Calculated properties

Q: What does revPBE give for TaRu2IrO8 [Imm2, orthorhombic] (external pressure of 10 GPa)?
A: The DOS near EF (about ±0.4 eV) is 0.468 states/eV per atom.